First-principles data

Formula & Symmetry & Case & Theory & Result \\
\hline
Tl2PbCl6 & P-3m1 & - & HISS+SOC & lowest optical phonon at the zone centre (negative if imaginary) -28.73 cm⁻¹ \\
hexagonal CdS & - & +3% uniaxial strain along [0001] & PBEsol & energy relative to the unstrained cell 4.527 meV/atom; uniaxial stress, positive in tension 2.091 GPa \\
Mg2Zn3S3Te2 & R3m & - & PBEsol & electron effective mass 0.18 electron masses \\
Mg3Y6Cu2Ni & Cmmm & +1% biaxial strain in the (010) plane & PET-OMat-S (machine-learned potential) & volume 24.1 Å³ per atom \\
Zr2WGe2Si4 & C222 & - & BLYP & density of states within about 0.2 eV of the Fermi level 0.260 states/eV per atom \\
PtRh3 & Pmm2 & - & HSE06 & calculated band gap 0.00 eV \\
Cd2HgZn2S5 & R3m & - & GAM & formation energy -0.45 eV per atom \\
A15 Nb3Sn & Pm-3n & - & LDA & density of states within about 0.2 eV of the Fermi level 1.496 states/eV per atom \\